Compound & Space group & Case & Method & Remark & Formation energy [eV per atom] & measured \\
\hline
ScBi2AlO6 & R3 & - & TPSS & doubtful: it includes the strain energy of another functional's geometry & -2.24 & - \\
SrNi$_3$V$_4$O$_{12}$ & P$\bar{1}$, triclinic & - & PBE+U & - & -2.16 & - \\
GeTi2O6 & C222 & - & DFT-PBEsol & - & -2.59 & - \\
ScAlO3 & R3 & - & DFT-PBE & doubtful: it includes the strain energy of another functional's geometry & -3.12 & - \\
Ag2Pb & Fm-3m & - & PET-MAD-S 1.6 (machine-learned potential) & - & 0.33 & - \\
NiCu & P$\bar{6}$m2, hexagonal & - & PET-OMat-S (machine-learned potential) & - & 0.03 & - \\
ordered PbTe$_{0.5}$S$_{0.5}$ & Cm, monoclinic & - & rev-vdW-DF2 & doubtful: it includes the strain energy of another functional's geometry & -0.49 & - \\
Ag$_2$HN & R3m, rhombohedral & - & PET-MAD-S 1.6 (machine-learned potential) & - & 0.64 & - \\
GeBi$_2$S$_2$Te$_2$ & I$\bar{4}$m2, tetragonal & - & PW91 & doubtful: it includes the strain energy of another functional's geometry & -0.07 & - \\
LaSn2Ge2 & P-3m1 & - & LAK & doubtful: it includes the strain energy of another functional's geometry & -0.14 & - \\
La$_2$Ag$_2$Ti$_3$O$_{10}$ & I4/mmm, tetragonal & - & r2SCAN+rVV10 & doubtful: it includes the strain energy of another functional's geometry & -3.02 & - \\
NiAs-type TiSb & - & initial structure: P63/mmc & SCAN & doubtful: it includes the strain energy of another functional's geometry & -0.54 & formation enthalpy = -140.6 kJ/mol, or -0.7286 eV/atom (combustion calorimetry) \\
Sc$_2$SeTe$_2$ & - & nanosheet & PET-OMat-S (machine-learned potential) & - & -1.33 & - \\
SnO & Pmn2$_1$, orthorhombic & - & DFT-r2SCAN & doubtful: it includes the strain energy of another functional's geometry & -1.29 & SnO (romarchite, P4/nmm): formation enthalpy = -285.8 kJ/mol \\
Mn2FePd3 & Pmmm & - & DFT-PBE & not the ground state; doubtful: it includes the strain energy of another functional's geometry & -0.07 & - \\
La$_4$TlNiO$_8$ & Cmmm, orthorhombic & - & PBE+U & - & -2.74 & - \\
ZrSnS4 & Cmmm & - & DFT-PBEsol & - & -0.89 & - \\
GeSc2Se2Te2 & Imm2 & - & optB88-vdW & - & -1.03 & - \\
2H β-GaSe & - & initial structure: P63/mmc & DFT (LDA) & - & -0.55 & GaSe (phase not stated): formation enthalpy = -158.99 kJ/mol (298 K) \\
SrNi$_2$Ga$_9$ & P6/mmm, hexagonal & - & DFT-PBE & - & -0.30 & - \\
ZnGeN$_2$ & P3m1, trigonal & - & DFT-PBE & - & 0.04 & - \\
Re$_2$CuGa & P4/mmm, tetragonal & - & optB88-vdW & doubtful: it includes the strain energy of another functional's geometry & 0.52 & - \\
Ba$_2$TiNbO$_6$ & P4/mmm, tetragonal & - & SevenNet-0 (machine-learned potential) & - & -2.97 & - \\
NaLaSn2O6 & P4/mmm & - & DFT-PBEsol & - & -2.15 & - \\
FeNiB2 & Imma & - & DFT-PBEsol & - & -0.39 & - \\
MnNi$_2$ & P$\bar{3}$m1, trigonal & - & DFT-PBE & - & 0.05 & - \\
SrFe$_2$As$_4$ & Fddd, orthorhombic & - & DFT-PBE & - & -0.34 & - \\
RuCo2Pt3Ni2 & P4mm & - & MACE-MPA-0 (machine-learned potential) & - & -0.03 & - \\
AgCuSnBi & P3m1, trigonal & - & DFT-r2SCAN & - & 0.09 & - \\
HfVN$_2$ & P4/mmm, tetragonal & - & AM05 & doubtful: it includes the strain energy of another functional's geometry & -1.58 & - \\
MoSn$_2$S$_3$Se$_3$ & P3m1, trigonal & - & rev-vdW-DF2 & - & -0.40 & - \\
AlTaO$_4$ & Cmmm, orthorhombic & - & DFT-PBE & doubtful: it includes the strain energy of another functional's geometry & -2.83 & - \\